With a mean-field microkinetic model on RPBE//rev-vdW-DF2 (worse than guessing on published processes), we obtain for thermal atomic layer deposition of Rh on Rh(111) using CpRh(CO)2 and N2O (doses: 10 Pa for 2 s then 100 Pa for 10 s, with 5 s purges) (remark: this model missed its lab check; the model has no sink for the precursor's carbon, so any that stays limits growth; no growth of Rh, with solid C favoured; that may be false, as this functional puts deposition too far uphill) a net growth per cycle (GPC) of Rh at 100 °C of 0.00 atoms/nm².